DFT results

PBEsol run on CeGe2Ru2 (space group No. 139), neutral V_Ce, 25-atom simulation cell finished: average outward relaxation of the first-neighbor shell around the defect = 0.008 Å, maximum host-atom displacement = 0.058 Å
PBEsol run on IrPd5 (space group No. 187) finished: bulk elastic modulus = 227 GPa
r2SCAN+SOC run on BaAg2 (space group P6/mmm), (11-20) surface, 12.0 Å film finished: electron work function = 2.93 eV
PBEsol run on ilmenite NiO3Ti, Au_Ti, 1 out of 8 finished: total spin moment ms of the cell = 15 μB, largest local magnetic moment (spin contribution) = 1.478 μB
LDA run on O2Pb (001) (space group No. 62), 11.3-Å-thick slab (remark: doubtful: it includes the strain energy of another functional's geometry) finished: surface energy = 1.69 J/m^2
r2SCAN run on InNZr2 (001) (space group No. 63), 4.6-Å-thick slab finished: DOS near EF (about ±0.2 eV) = 0.537 states/eV per atom
PBEsol run on CCr2Ga MAX phase (space group No. 194) finished: a-axis length = 2.830 Å, unit-cell edge length c = 12.38 Å [measured: a = 2.898, c = 12.651 Å (Cr2AlC type)]
r2SCAN+rVV10 run on CrFe2Pd8 (space group C2/m) (remark: not the ground state) finished: magnetic moment per atom = 1.12 μ_B/atom
r2SCAN run on Cs2KZrOF5 (space group I4mm), neutral H interstitial, 30-atom cell finished: maximum host-atom displacement = 0.516 Å
r2SCAN run on AsSn2Te (11-20) (space group No. 160), 6.1-Å-thick slab finished: electron work function = 4.75 eV
r2SCAN run on Mg3CuAl3Ge2 (space group P-62m), (10-10) surface, 11.6 Å film finished: electron work function = 3.88 eV
PBEsol run on Ca2CdPSb (space group No. 36) finished: strong-absorption edge at α = 10 × 10⁴ cm⁻¹ = 1.738 eV, R at 589 nm = 43.18 %, 589 nm refractive index = 4.553, k (589 nm) = 1.103, 193 nm refractive index = 1.080, k (193 nm) = 1.844